{"formula": "MgCdZn2O4", "sg": "P3m1", "case": "-2% uniaxial strain along [11-20]", "xc": "HSE06@PBE", "calculated E_gap [eV]": 1.90}